Simulation summary

bare Cu(111) slab, surface Cu atom (bonded to 9 Cu, and to Hf of the adsorbate; level with the adsorbate-free surface's top heavy atom; one of 2 alike) beside intact adsorbed Hf(OtBu)4, coverage 0.67 per nm² by RPBE ΔSCF on r2SCAN+rVV10 geometries (remark: its lab check passed, but had no case like this) -> Cu 2p3/2 binding energy (referenced to the Fermi level, calibrated to one measured line) 932.78 eV, binding energy offset of the copper 2p3/2 photoemission peak from the substrate's own peak -0.03 eV